Relaxed structures from a DFT study of Y on Hf's site next to interstitial H in HfSiO4 (I41/amd)

They can include metastable forms and reference structures, such as a clean host or a free molecule. Learned potentials proposed many of the starting structures, and made any amorphous part.

A periodic cell (HHf29O120Si30Y, charge -2), relaxed in DD-r2SCAN (26.9% exact exchange):
181
Lattice="9.8282 3.2761 8.9057 3.2761 -9.8282 -8.9057 -3.2761 9.8282 -8.9057" pbc="T T T"
O -0.014 1.202 -15.914
Si 0.004 -0.001 -14.842
O 1.21 -3.273 -14.426
O 1.206 0.009 -13.771
Si 0.004 3.272 -13.36
Hf 3.273 0.061 -13.336
O 3.267 -2.05 -12.942
O 3.275 2.067 -12.873
O -0.018 2.062 -12.296
O 0.026 4.474 -12.285
Si 3.271 -3.259 -11.881
Hf 0 0.004 -11.871
Si 3.277 3.409 -11.837
O -2.076 6.547 -11.463
O 2.06 -0.011 -11.441
O 4.486 -0.009 -11.442
O 2.07 -3.262 -10.804
O 4.483 -3.274 -10.823
O 2.048 3.165 -10.776
O 4.505 3.164 -10.773
Si 3.27 -6.554 -10.392
Si 3.274 -0.001 -10.383
Hf 0.022 3.274 -10.382
Hf 6.534 3.274 -10.388
O 6.553 -1.202 -9.977
O -0.01 1.202 -9.968
O 6.564 1.207 -9.98
O 0.002 5.342 -9.96
O 3.261 -7.763 -9.326
O 3.272 -5.346 -9.328
O 3.278 -1.218 -9.326
O 3.268 1.18 -9.291
O 3.276 5.332 -9.151
Hf 3.274 -3.278 -8.914
Si 6.556 0.005 -8.907
Hf 3.279 3.256 -8.885
Si -0.011 6.556 -8.901
O 1.201 -3.256 -8.483
O 5.34 -3.26 -8.536
O 1.214 3.27 -8.473
O 5.348 3.268 -8.468
O 7.763 3.27 -8.484
O 5.33 -6.592 -7.872
O 5.341 0.024 -7.851
O 7.77 0.025 -7.852
O 1.204 -0.011 -7.838
O -1.219 6.534 -7.831
O 1.185 6.567 -7.821
Si 6.553 -3.27 -7.465
Hf 3.278 -6.555 -7.422
Hf 3.278 -0.011 -7.424
Si 0.008 3.278 -7.412
Si 6.56 3.274 -7.413
Hf 3.275 6.547 -7.433
O 3.25 -4.485 -7.022
O 3.253 -2.074 -7.018
O 3.276 2.057 -6.989
O 9.84 2.068 -7.004
O 3.28 4.474 -6.948
O 6.551 -4.533 -6.505
O 6.553 -2.02 -6.466
O 0.021 2.064 -6.354
O 6.559 4.487 -6.351
O -0.014 8.616 -6.359
O 6.561 2.072 -6.344
O 0.023 4.486 -6.347
Hf 6.554 -6.561 -5.954
Si 3.215 -3.281 -5.946
Hf 6.552 -0.007 -5.936
Si 3.284 3.259 -5.916
Hf 0.003 6.564 -5.935
Hf 6.551 6.558 -5.942
O 4.46 -6.586 -5.551
O 2.061 -0.006 -5.521
O 4.472 0.006 -5.529
O 8.632 0.011 -5.53
O 2.064 6.559 -5.508
O 4.492 6.556 -5.509
O 8.613 6.568 -5.511
O 1.99 -3.277 -4.906
O 4.374 -3.276 -4.859
O 8.727 -3.273 -4.861
O 4.492 3.261 -4.852
O 8.625 3.277 -4.871
O 2.063 9.828 -4.868
O 2.08 3.253 -4.847
Y 6.551 -3.269 -4.459
Si 3.27 0 -4.456
Si 9.832 0.007 -4.454
Si 3.278 6.552 -4.455
Hf 0.014 3.281 -4.442
Hf 6.559 3.291 -4.449
O 6.557 -5.464 -4.238
O 6.55 -1.088 -4.093
O 0.009 1.207 -4.034
O 6.553 1.28 -4.001
O -0.002 5.354 -4.033
O 6.563 5.354 -4.038
O 6.549 7.765 -4.035
O 9.801 -5.356 -3.383
O 3.24 -1.195 -3.38
O 9.862 -1.191 -3.381
O 3.28 1.208 -3.39
O 9.821 1.217 -3.39
O 3.278 5.342 -3.389
O 3.279 7.759 -3.384
Hf 3.298 -3.266 -2.973
Hf 9.804 -3.264 -2.978
Si 6.551 0.04 -2.973
Hf 3.284 3.272 -2.961
Si 6.561 6.558 -2.97
Hf 3.269 9.832 -2.968
O 11.902 -3.282 -2.56
O 5.251 -3.111 -2.454
O 7.852 -3.112 -2.455
O 1.213 3.277 -2.54
O 5.347 3.293 -2.54
O 7.765 3.291 -2.548
O 5.338 9.83 -2.547
H 6.552 -4.868 -2.29
O 1.201 0.009 -1.897
O 5.342 0.003 -1.902
O 7.76 0 -1.904
O 5.349 6.548 -1.915
O 7.764 6.555 -1.899
Si 6.552 -3.458 -1.528
Hf 3.274 -0.009 -1.485
Hf 9.825 -0.008 -1.484
Si 6.558 3.26 -1.479
Hf 3.276 6.555 -1.495
Si 6.554 9.828 -1.487
O 9.83 -4.488 -1.056
O 3.277 2.064 -1.086
O 9.822 2.064 -1.066
O 3.275 4.481 -1.071
O 3.2 -2.051 -1.039
O 9.903 -2.052 -1.042
O 6.551 -2.15 -0.411
O 6.566 2.043 -0.426
O 6.559 4.472 -0.417
O 6.549 8.62 -0.422
O 6.557 11.037 -0.419
Hf 13.101 -6.552 -0.001
Si 9.839 -3.273 0.002
Hf 6.548 -0.09 -0.024
Si 3.275 3.266 -0.01
Si 9.825 3.27 0.001
Hf 6.557 6.545 -0.007
O 2.062 0.024 0.422
O 4.478 -0.012 0.414
O 8.615 -0.019 0.406
O 4.49 6.568 0.369
O 8.63 6.551 0.424
O 4.495 3.237 1.033
O 8.643 -3.265 1.083
O 11.045 -3.29 1.077
O 8.621 3.274 1.071
Si 3.273 -0.006 1.486
Si 9.814 0.002 1.481
Hf 6.549 3.253 1.473
Hf 6.552 9.823 1.484
O 6.542 -1.212 1.902
O 6.561 1.194 1.892
O 6.574 5.338 1.882
O 6.579 7.753 1.885
O 9.811 -1.206 2.546
O 9.792 1.212 2.545
O 3.281 1.194 2.561
Si 6.542 -0.002 2.964
Hf 9.824 3.277 2.968
Si 6.61 6.543 2.956
O 5.369 3.239 3.35
O 7.769 3.288 3.392
O 7.746 -0.01 4.036
O 7.834 6.544 4.001
Si 6.548 3.271 4.446
Hf 9.809 0.001 4.457
O 9.821 2.071 4.872
O 6.569 2.06 5.509
Si 9.824 3.278 5.939
O 8.617 3.275 7.004

A periodic cell (HHf29O120Si30Y), relaxed in r2SCAN:
181
Lattice="9.8719 3.2906 8.956 3.2906 -9.8719 -8.956 -3.2906 9.8719 -8.956" pbc="T T T"
O 0.055 1.268 -15.963
Si 0.007 0.018 -14.924
O 1.208 -3.29 -14.51
O 1.208 -0.02 -13.835
Hf 3.29 -0.007 -13.431
Si -0.163 3.31 -13.366
O 3.288 -2.086 -13.017
O 3.276 2.032 -12.927
O 0.002 2.069 -12.376
O -0.128 4.516 -12.31
Si 3.283 -3.296 -11.942
Si 3.285 3.291 -11.916
O 2.068 -0.029 -11.51
O 4.51 -0.019 -11.513
O -2.084 6.587 -11.515
O 2.069 -3.284 -10.865
O 4.496 -3.295 -10.864
O 2.058 3.304 -10.846
O 4.506 3.286 -10.84
Si 3.278 -6.584 -10.469
Si 3.29 -0.001 -10.447
Hf -0.006 3.29 -10.411
Hf 6.583 3.291 -10.449
O 6.583 -1.21 -10.027
O 0.005 1.211 -10.038
O 6.586 1.221 -10.032
O -0.002 5.366 -10.022
O 3.259 -7.795 -9.386
O 3.254 -5.365 -9.395
O 3.296 -1.211 -9.364
O 3.288 1.218 -9.375
O 3.284 5.371 -9.378
Hf 3.285 -3.276 -8.969
Si 0.009 -0.004 -8.961
Si 6.584 0.008 -8.956
Hf 3.295 3.296 -8.953
Si -0.009 6.578 -8.948
O 1.213 -3.285 -8.54
O 5.354 -3.273 -8.542
O 1.213 3.288 -8.529
O 5.373 3.293 -8.535
O 7.807 3.314 -8.532
O 5.315 -6.578 -7.936
O 1.23 -0.005 -7.891
O 5.368 0.022 -7.884
O 7.799 0.019 -7.882
O -1.228 6.565 -7.881
O 1.208 6.562 -7.88
Hf 3.253 -6.568 -7.542
Si 6.567 -3.247 -7.459
Hf 3.303 0.012 -7.466
Si -0.001 3.281 -7.456
Si 6.587 3.302 -7.463
Hf 3.27 6.583 -7.467
O 3.247 -4.503 -7.06
O 9.87 2.103 -7.054
O 3.301 -2.067 -7.038
O 3.293 2.081 -7.046
O 3.294 4.509 -7.047
O 6.55 -4.423 -6.362
O 6.57 -2.02 -6.399
O 0.011 2.067 -6.386
O 6.589 2.091 -6.385
O -0.007 4.492 -6.382
O 6.572 4.516 -6.388
O 0.001 8.579 -6.408
Y 6.694 -6.621 -5.977
Si 3.257 -3.284 -5.98
Hf 0.036 -0.007 -5.978
Hf 6.585 0.021 -5.969
Si 3.293 3.295 -5.969
Hf -0.007 6.558 -5.961
Hf 6.537 6.581 -5.976
O 2.097 -0.002 -5.557
O 4.517 0.012 -5.554
O 8.656 0.009 -5.554
O 8.614 6.543 -5.572
O 2.066 6.57 -5.551
O 4.489 6.587 -5.552
O 4.43 -6.275 -5.442
H 4.624 -5.311 -5.351
O 4.483 -3.415 -4.909
O 2.061 -3.275 -4.892
O 8.662 -3.29 -4.893
O 2.078 3.294 -4.895
O 4.507 3.293 -4.893
O 8.655 3.306 -4.903
O 2.079 9.871 -4.889
Hf 6.598 -3.287 -4.479
Si 3.306 0.003 -4.478
Si 9.868 -0.003 -4.477
Hf 0 3.279 -4.481
Hf 6.581 3.295 -4.476
Si 3.276 6.582 -4.474
O 6.57 -1.21 -4.063
O 0.032 1.213 -4.053
O 6.587 1.221 -4.056
O -0.01 5.355 -4.052
O 6.564 5.37 -4.058
O 6.58 7.794 -4.057
O 6.59 -5.324 -3.971
O 9.907 -5.369 -3.394
O 3.309 -1.222 -3.413
O 9.874 -1.218 -3.405
O 3.295 1.213 -3.403
O 9.86 1.209 -3.4
O 3.286 5.367 -3.403
O 3.282 7.796 -3.399
Hf 3.274 -3.277 -2.962
Hf 9.865 -3.293 -2.99
Si 0.014 -0.005 -2.985
Si 6.581 0.001 -2.985
Hf 3.29 3.292 -2.983
Hf 9.874 3.271 -2.985
Si 6.567 6.58 -2.977
Hf 3.285 9.873 -2.982
O 5.35 -3.27 -2.57
O 7.794 -3.262 -2.562
O 11.938 -3.299 -2.583
O 1.209 3.29 -2.573
O 5.368 3.29 -2.563
O 7.799 3.297 -2.58
O 5.362 9.868 -2.568
O 1.223 -0.005 -1.903
O 5.367 0.007 -1.909
O 7.796 -0.012 -1.912
O 5.355 6.584 -1.903
O 7.786 6.566 -1.904
Si 6.57 -3.284 -1.497
Hf 3.297 0.007 -1.488
Hf 9.865 -0.004 -1.492
Si 6.59 3.29 -1.495
Hf 3.282 6.581 -1.489
Si 6.572 9.87 -1.487
O 9.853 -4.504 -1.081
O 3.28 -2.079 -1.071
O 9.868 -2.075 -1.081
O 3.268 2.073 -1.092
O 9.867 2.071 -1.077
O 3.272 4.508 -1.091
O 6.566 -2.075 -0.413
O 6.619 2.067 -0.431
O 6.608 4.509 -0.427
O 6.574 8.656 -0.414
O 6.574 11.087 -0.414
Si 9.847 -3.29 -0.01
Hf 0.009 -0.006 -0.007
Hf 6.58 0.001 0
Si 3.276 3.291 -0.012
Hf 6.569 6.577 0.003
O 2.075 -0.028 0.41
O 4.502 -0.02 0.413
O 8.657 -0.014 0.416
O 4.493 6.593 0.419
O 8.657 6.579 0.421
O 4.557 3.279 0.972
O 8.64 -3.286 1.073
O 11.066 -3.293 1.06
O 8.674 3.291 1.074
Si 3.287 -0.068 1.492
Si 9.87 -0.004 1.492
Hf 6.602 3.289 1.482
Hf 6.577 9.876 1.497
O 6.572 -1.219 1.914
O 6.595 1.207 1.9
O 6.591 5.372 1.898
O 6.572 7.8 1.912
O 9.872 -1.22 2.567
O 3.268 1.097 2.596
O 9.877 1.208 2.567
Si 6.579 0 2.985
Si 6.583 6.58 2.98
O 5.518 3.29 3.373
O 7.896 3.289 3.426
O 7.796 -0.001 4.059
O 7.797 6.574 4.054
Hf 9.86 0.003 4.483
Si 6.675 3.289 4.484
O 9.901 2.068 4.902
O 6.617 2.076 5.562
O 8.67 3.285 7.047

A periodic cell (HHf29O120Si30Y, charge -2), relaxed in r2SCAN:
181
Lattice="9.8719 3.2906 8.956 3.2906 -9.8719 -8.956 -3.2906 9.8719 -8.956" pbc="T T T"
O -0.015 1.209 -16.006
Si 0.004 -0.001 -14.926
O 1.218 -3.288 -14.51
O 1.214 0.009 -13.847
Hf 3.288 0.064 -13.411
Si 0.004 3.286 -13.436
O 3.281 -2.057 -13.017
O 3.29 2.075 -12.946
O -0.017 2.069 -12.364
O 0.027 4.495 -12.352
Si 3.286 -3.273 -11.949
Hf 0 0.005 -11.938
Si 3.291 3.427 -11.901
O 2.067 -0.011 -11.507
O 4.508 -0.008 -11.509
O -2.082 6.576 -11.53
O 2.077 -3.276 -10.863
O 4.505 -3.289 -10.882
O 2.055 3.175 -10.833
O 4.527 3.175 -10.831
Si 3.284 -6.584 -10.451
Si 3.288 -0.001 -10.441
Hf 0.022 3.289 -10.44
Hf 6.563 3.289 -10.446
O 6.582 -1.209 -10.035
O -0.011 1.209 -10.026
O 6.595 1.214 -10.038
O 0.003 5.364 -10.019
O 3.275 -7.8 -9.377
O 3.286 -5.367 -9.38
O 3.293 -1.226 -9.377
O 3.282 1.186 -9.341
O 3.291 5.353 -9.201
Hf 3.288 -3.293 -8.965
Si 6.585 0.005 -8.958
Si -0.01 6.585 -8.951
Hf 3.294 3.269 -8.932
O 5.361 -3.274 -8.586
O 1.208 -3.271 -8.533
O 1.222 3.285 -8.522
O 5.37 3.282 -8.516
O 7.799 3.285 -8.534
O 5.351 -6.62 -7.915
O 1.212 -0.011 -7.88
O 5.363 0.024 -7.893
O 7.807 0.025 -7.894
O -1.226 6.563 -7.874
O 1.193 6.596 -7.863
Hf 3.292 -6.584 -7.464
Si 6.582 -3.284 -7.509
Hf 3.292 -0.011 -7.466
Si 0.008 3.293 -7.453
Si 6.59 3.289 -7.454
Hf 3.289 6.576 -7.474
O 3.265 -4.507 -7.064
O 3.267 -2.082 -7.06
O 3.29 2.064 -7.03
O 9.884 2.075 -7.046
O 3.294 4.496 -6.989
O 6.58 -4.554 -6.539
O 6.583 -2.026 -6.501
O 0.022 2.07 -6.388
O 6.591 2.079 -6.377
O 0.024 4.508 -6.381
O 6.588 4.509 -6.385
O -0.014 8.652 -6.394
Hf 6.583 -6.59 -5.988
Si 3.228 -3.296 -5.98
Hf 6.582 -0.007 -5.969
Hf 0.003 6.594 -5.968
Hf 6.58 6.588 -5.975
Si 3.298 3.274 -5.948
O 4.483 -6.616 -5.585
O 2.069 -0.007 -5.555
O 4.494 0.006 -5.562
O 8.668 0.011 -5.563
O 2.071 6.588 -5.541
O 4.513 6.585 -5.542
O 8.649 6.598 -5.543
O 1.995 -3.292 -4.932
O 4.395 -3.29 -4.886
O 8.765 -3.287 -4.888
O 2.087 3.267 -4.872
O 4.515 3.276 -4.878
O 8.661 3.291 -4.897
O 2.07 9.871 -4.894
Y 6.58 -3.282 -4.489
Si 3.284 0 -4.481
Si 9.876 0.007 -4.479
Hf 0.015 3.296 -4.466
Hf 6.588 3.307 -4.474
Si 3.292 6.581 -4.48
O 6.587 -5.485 -4.264
O 6.579 -1.094 -4.118
O 0.01 1.214 -4.059
O -0.001 5.376 -4.058
O 6.592 5.376 -4.062
O 6.578 7.802 -4.06
O 6.582 1.29 -4.025
O 9.843 -5.378 -3.4
O 3.253 -1.203 -3.397
O 9.906 -1.198 -3.398
O 3.296 1.215 -3.407
O 9.865 1.224 -3.407
O 3.292 5.363 -3.407
O 3.294 7.795 -3.401
Hf 3.313 -3.28 -2.991
Hf 9.847 -3.279 -2.995
Si 6.58 0.042 -2.99
Hf 3.299 3.286 -2.978
Si 6.591 6.587 -2.987
Hf 3.284 9.876 -2.985
O 11.952 -3.297 -2.576
O 1.22 3.292 -2.556
O 5.368 3.309 -2.556
O 7.802 3.306 -2.564
O 5.36 9.874 -2.563
O 5.273 -3.125 -2.473
O 7.888 -3.127 -2.473
H 6.58 -4.894 -2.302
O 1.208 0.01 -1.906
O 5.363 0.002 -1.911
O 7.796 -0.001 -1.913
O 5.371 6.577 -1.924
O 7.801 6.585 -1.908
Si 6.581 -3.476 -1.538
Hf 3.288 -0.009 -1.493
Hf 9.869 -0.009 -1.492
Si 6.588 3.275 -1.487
Hf 3.291 6.584 -1.504
Si 6.584 9.872 -1.496
O 9.872 -4.51 -1.063
O 9.946 -2.059 -1.05
O 3.292 2.072 -1.094
O 9.865 2.071 -1.074
O 3.289 4.504 -1.078
O 3.216 -2.058 -1.046
O 6.581 -2.158 -0.414
O 6.595 2.05 -0.426
O 6.588 4.495 -0.417
O 6.578 8.656 -0.423
O 6.587 11.088 -0.42
Hf 13.16 -6.581 -0.001
Si 9.882 -3.287 0.002
Hf 6.577 -0.092 -0.025
Si 3.289 3.281 -0.01
Si 9.869 3.284 0.002
Hf 6.587 6.574 -0.007
O 2.069 0.025 0.423
O 4.5 -0.011 0.414
O 8.651 -0.019 0.407
O 4.512 6.597 0.369
O 8.667 6.58 0.425
O 4.517 3.252 1.041
O 8.678 -3.28 1.09
O 11.095 -3.305 1.085
O 8.658 3.289 1.079
Si 3.288 -0.006 1.495
Si 9.857 0.002 1.489
Hf 6.578 3.267 1.481
Hf 6.582 9.866 1.492
O 6.571 -1.22 1.909
O 6.59 1.202 1.901
O 6.603 5.36 1.89
O 6.608 7.79 1.894
O 9.854 -1.214 2.562
O 3.296 1.201 2.578
O 9.835 1.22 2.561
Si 6.571 -0.002 2.98
Hf 9.868 3.292 2.985
Si 6.641 6.572 2.973
O 5.39 3.253 3.367
O 7.805 3.303 3.409
O 7.872 6.573 4.025
O 7.783 -0.011 4.06
Hf 9.852 0.001 4.483
Si 6.577 3.285 4.471
O 9.864 2.078 4.898
O 6.597 2.067 5.542
Si 9.867 3.292 5.973
O 8.653 3.29 7.045

A periodic cell (HHf29O120Si30Y, charge +1, net moment 1 μB), relaxed in HSEsol:
181
Lattice="9.8199 3.2733 8.8908 3.2733 -9.8199 -8.8908 -3.2733 9.8199 -8.8908" pbc="T T T"
O 0.063 1.261 -15.856
Si 0.011 0.02 -14.816
O 1.198 -3.279 -14.405
O 1.207 -0.013 -13.732
Hf 3.271 -0.022 -13.338
Si -0.136 3.305 -13.267
O 3.271 -2.076 -12.924
O 3.248 2.085 -12.869
O 0.016 2.067 -12.282
O -0.142 4.496 -12.204
Si 3.266 -3.283 -11.855
Si 3.285 3.226 -11.765
O 2.063 -0.009 -11.441
O 4.477 0.007 -11.445
O -2.089 6.553 -11.434
O 2.055 -3.278 -10.787
O 4.468 -3.279 -10.778
O 2.046 3.282 -10.755
O 4.496 3.235 -10.725
Si 3.269 -6.553 -10.396
Si 3.271 0 -10.371
Hf 6.576 3.265 -10.365
Hf -0.021 3.271 -10.33
O 6.536 -1.208 -9.957
O 0.005 1.203 -9.972
O 6.553 1.21 -9.964
O 0.001 5.34 -9.949
O 3.24 -7.755 -9.316
O 3.237 -5.341 -9.327
O 3.279 -1.207 -9.298
O 3.267 1.209 -9.297
O 3.221 5.321 -9.299
Hf 3.263 -3.264 -8.908
Si 0.012 -0.004 -8.898
Si 6.546 0.005 -8.893
Si -0.013 6.546 -8.88
Hf 3.275 3.263 -8.849
O 1.2 -3.283 -8.49
O 5.32 -3.275 -8.474
O 1.201 3.262 -8.467
O 5.349 3.285 -8.468
O 7.771 3.3 -8.476
O 5.289 -6.544 -7.874
O 1.224 -0.005 -7.83
O 5.339 0.027 -7.821
O 7.751 0.016 -7.818
O -1.22 6.53 -7.813
O 1.203 6.542 -7.82
Hf 3.228 -6.537 -7.495
Si 6.525 -3.244 -7.4
Hf 3.283 0.004 -7.409
Si -0.006 3.26 -7.399
Si 6.56 3.297 -7.407
Hf 3.254 6.546 -7.4
O 3.223 -4.486 -7.017
O 3.278 -2.063 -6.996
O 3.281 2.067 -6.99
O 9.819 2.093 -7.006
O 3.278 4.48 -6.991
O 6.513 -4.4 -6.273
O 6.52 -2.012 -6.346
O 0.007 2.055 -6.331
O 6.561 2.092 -6.334
O -0.005 4.465 -6.33
O 6.554 4.501 -6.333
O -0.001 8.538 -6.346
Y 6.664 -6.605 -5.987
Si 3.224 -3.273 -5.944
Hf 0.035 -0.01 -5.936
Hf 6.551 0.05 -5.94
Si 3.282 3.275 -5.916
Hf -0.009 6.518 -5.917
Hf 6.514 6.552 -5.928
O 8.609 6.516 -5.551
O 2.09 -0.004 -5.525
O 4.498 0.001 -5.517
O 8.607 0.01 -5.519
O 2.06 6.535 -5.518
O 4.469 6.555 -5.515
O 4.467 -6.179 -5.347
H 4.582 -5.193 -5.307
O 4.454 -3.429 -4.884
O 2.072 3.272 -4.851
O 8.617 3.294 -4.861
O 2.063 9.818 -4.855
O 2.046 -3.257 -4.85
O 8.607 -3.258 -4.845
O 4.49 3.278 -4.849
Hf 6.537 -3.175 -4.485
Hf 0.009 3.258 -4.454
Si 3.29 0.001 -4.448
Si 9.812 -0.006 -4.445
Hf 6.553 3.292 -4.44
Si 3.261 6.547 -4.44
O 6.554 -1.183 -4.029
O 0.029 1.204 -4.031
O 6.549 1.227 -4.038
O -0.008 5.326 -4.03
O 6.54 5.353 -4.034
O 6.553 7.755 -4.033
O 6.693 -5.211 -3.788
O 9.856 -5.348 -3.366
O 3.294 -1.219 -3.388
O 9.801 -1.219 -3.378
O 3.282 1.203 -3.376
O 9.811 1.199 -3.37
O 3.27 5.339 -3.373
O 3.26 7.753 -3.369
Hf 9.852 -3.289 -2.978
Si 0.019 -0.007 -2.967
Si 6.546 0.032 -2.959
Hf 3.278 3.273 -2.963
Hf 9.821 3.258 -2.966
Si 6.532 6.552 -2.952
Hf 3.265 9.818 -2.965
Hf 3.223 -3.259 -2.937
O 7.7 -3.391 -2.575
O 11.881 -3.283 -2.572
O 5.298 -3.228 -2.577
O 1.204 3.268 -2.564
O 7.759 3.284 -2.565
O 5.325 9.815 -2.555
O 5.344 3.279 -2.547
O 1.219 -0.008 -1.887
O 5.34 0.013 -1.893
O 7.754 0.004 -1.895
O 7.74 6.533 -1.878
O 5.325 6.553 -1.882
Si 6.467 -3.302 -1.477
Hf 3.278 0.003 -1.482
Hf 9.812 -0.001 -1.484
Si 6.558 3.277 -1.481
Hf 3.262 6.543 -1.48
Si 6.523 9.817 -1.473
O 9.803 -4.487 -1.085
O 3.251 -2.07 -1.069
O 9.763 -2.085 -1.103
O 3.248 2.059 -1.093
O 9.822 2.061 -1.078
O 3.249 4.482 -1.093
O 6.559 -2.077 -0.441
O 6.587 2.059 -0.423
O 6.576 4.486 -0.412
O 6.531 8.612 -0.402
O 6.533 11.027 -0.403
Si 9.781 -3.281 -0.014
Hf 0.017 -0.009 -0.006
Hf 6.546 0.006 -0.005
Si 3.255 3.271 -0.023
Hf 6.53 6.543 0.009
O 2.069 -0.031 0.402
O 4.48 -0.032 0.402
O 8.61 -0.017 0.403
O 4.462 6.545 0.423
O 8.607 6.543 0.417
O 11 -3.264 1.045
O 4.531 3.26 0.958
O 8.588 -3.286 1.07
O 8.633 3.273 1.069
Si 3.273 -0.075 1.478
Si 9.815 -0.008 1.477
Hf 6.577 3.273 1.471
Hf 6.542 9.825 1.487
O 6.536 -1.213 1.882
O 6.553 1.199 1.878
O 6.547 5.345 1.888
O 6.532 7.759 1.896
O 9.824 1.198 2.548
O 9.817 -1.214 2.552
O 3.255 1.089 2.577
Si 6.539 -0.003 2.956
Si 6.539 6.548 2.962
O 5.475 3.28 3.347
O 7.844 3.265 3.387
O 7.747 -0.007 4.029
O 7.749 6.537 4.034
Hf 9.797 0.003 4.447
Si 6.635 3.266 4.448
O 9.847 2.057 4.857
O 6.579 2.064 5.525
O 8.632 3.264 6.999

A periodic cell (HHf29O120Si30Y), relaxed in HSEsol:
181
Lattice="9.8199 3.2733 8.8908 3.2733 -9.8199 -8.8908 -3.2733 9.8199 -8.8908" pbc="T T T"
O 0.056 1.258 -15.854
Si 0.007 0.017 -14.816
O 1.2 -3.273 -14.409
O 1.201 -0.02 -13.73
Hf 3.273 -0.008 -13.333
Si -0.157 3.295 -13.271
O 3.271 -2.077 -12.927
O 3.256 2.022 -12.837
O 0.007 2.061 -12.282
O -0.132 4.491 -12.214
Si 3.266 -3.279 -11.855
Si 3.268 3.273 -11.83
O 2.058 -0.03 -11.431
O 4.485 -0.02 -11.435
O -2.074 6.553 -11.436
O 2.059 -3.267 -10.782
O 4.471 -3.278 -10.78
O 2.049 3.288 -10.762
O 4.481 3.268 -10.757
Si 3.261 -6.549 -10.393
Si 3.273 -0.001 -10.371
Hf 6.549 3.274 -10.373
Hf -0.006 3.272 -10.336
O 6.548 -1.204 -9.959
O 0.006 1.203 -9.97
O 6.551 1.212 -9.964
O -0.001 5.34 -9.954
O 3.241 -7.753 -9.313
O 3.237 -5.338 -9.323
O 3.279 -1.204 -9.291
O 3.271 1.21 -9.302
O 3.265 5.344 -9.306
Hf 3.267 -3.259 -8.904
Si 0.01 -0.004 -8.896
Si 6.549 0.007 -8.891
Hf 3.277 3.278 -8.888
Si -0.009 6.544 -8.883
O 1.205 -3.266 -8.483
O 5.326 -3.258 -8.484
O 1.205 3.27 -8.472
O 5.345 3.275 -8.478
O 7.765 3.296 -8.475
O 5.287 -6.545 -7.872
O 1.223 -0.005 -7.829
O 5.341 0.021 -7.822
O 7.757 0.016 -7.82
O -1.22 6.531 -7.819
O 1.2 6.529 -7.817
Hf 3.237 -6.532 -7.484
Si 6.532 -3.233 -7.405
Hf 3.285 0.012 -7.411
Si -0.002 3.264 -7.402
Si 6.552 3.284 -7.409
Hf 3.254 6.549 -7.412
O 3.223 -4.478 -7.017
O 3.287 -2.058 -6.99
O 3.276 2.071 -7
O 9.816 2.092 -7.007
O 3.277 4.484 -7
O 0.002 8.538 -6.354
O 6.518 -4.403 -6.312
O 6.533 -2.015 -6.345
O 0.011 2.057 -6.334
O 6.555 2.08 -6.333
O -0.007 4.467 -6.33
O 6.537 4.491 -6.337
Y 6.654 -6.585 -5.932
Si 3.239 -3.269 -5.938
Hf 0.035 -0.007 -5.934
Hf 6.55 0.02 -5.926
Si 3.276 3.278 -5.926
Hf -0.007 6.523 -5.918
Hf 6.505 6.546 -5.933
O 2.087 -0.003 -5.522
O 4.492 0.013 -5.519
O 8.612 0.007 -5.518
O 2.057 6.535 -5.516
O 8.576 6.504 -5.539
O 4.465 6.553 -5.516
O 4.408 -6.22 -5.405
H 4.602 -5.254 -5.299
O 4.459 -3.42 -4.873
O 2.053 -3.255 -4.85
O 8.618 -3.273 -4.853
O 2.068 3.276 -4.855
O 4.482 3.275 -4.853
O 8.611 3.291 -4.863
O 2.07 9.819 -4.849
Hf 6.564 -3.269 -4.447
Si 3.288 0.002 -4.446
Si 9.816 -0.003 -4.445
Hf 0 3.261 -4.449
Hf 6.547 3.277 -4.443
Si 3.26 6.547 -4.441
O 6.534 -1.202 -4.039
O 0.03 1.205 -4.03
O 6.553 1.214 -4.031
O -0.01 5.327 -4.028
O 6.532 5.343 -4.035
O 6.55 7.752 -4.033
O 6.555 -5.296 -3.946
O 9.854 -5.342 -3.365
O 3.295 -1.216 -3.385
O 9.823 -1.21 -3.375
O 3.277 1.204 -3.373
O 9.807 1.202 -3.37
O 3.27 5.339 -3.373
O 3.266 7.753 -3.369
Hf 9.814 -3.276 -2.968
Si 0.013 -0.005 -2.963
Si 6.546 0.002 -2.963
Hf 3.273 3.274 -2.961
Hf 9.822 3.255 -2.964
Si 6.534 6.545 -2.956
Hf 3.268 9.82 -2.961
Hf 3.256 -3.262 -2.94
O 5.323 -3.251 -2.558
O 11.876 -3.282 -2.569
O 1.201 3.271 -2.56
O 7.756 3.28 -2.566
O 5.335 9.815 -2.554
O 7.751 -3.244 -2.548
O 5.341 3.272 -2.55
O 1.215 -0.006 -1.885
O 5.34 0.008 -1.89
O 7.753 -0.012 -1.893
O 5.329 6.549 -1.885
O 7.745 6.53 -1.885
Si 6.534 -3.266 -1.487
Hf 3.279 0.006 -1.478
Hf 9.813 -0.004 -1.482
Si 6.555 3.273 -1.484
Hf 3.265 6.546 -1.478
Si 6.537 9.818 -1.476
O 9.8 -4.48 -1.078
O 3.262 -2.069 -1.068
O 9.817 -2.066 -1.078
O 3.25 2.063 -1.088
O 9.814 2.061 -1.075
O 3.253 4.482 -1.087
O 6.531 -2.065 -0.406
O 6.585 2.058 -0.423
O 6.573 4.485 -0.419
O 6.54 8.611 -0.406
O 6.539 11.028 -0.406
Si 9.795 -3.273 -0.01
Hf 0.009 -0.005 -0.006
Hf 6.545 0.001 0
Si 3.258 3.273 -0.01
Hf 6.535 6.542 0.003
O 2.066 -0.028 0.402
O 4.477 -0.02 0.405
O 8.612 -0.014 0.408
O 8.612 6.544 0.413
O 4.468 6.559 0.411
O 4.532 3.261 0.97
O 8.595 -3.268 1.07
O 11.006 -3.276 1.058
O 8.63 3.274 1.071
Si 3.269 -0.064 1.482
Si 9.818 -0.004 1.481
Hf 6.567 3.271 1.472
Hf 6.543 9.824 1.486
O 6.537 -1.211 1.895
O 6.56 1.2 1.882
O 6.556 5.345 1.88
O 6.538 7.758 1.893
O 9.822 -1.212 2.554
O 3.25 1.095 2.581
O 9.824 1.2 2.554
Si 6.544 0 2.963
Si 6.549 6.545 2.959
O 5.484 3.272 3.345
O 7.849 3.271 3.394
O 7.754 -0.003 4.034
O 7.755 6.54 4.029
Hf 9.808 0.002 4.45
Si 6.636 3.272 4.451
O 9.847 2.058 4.861
O 6.582 2.066 5.526
O 8.625 3.268 7.001
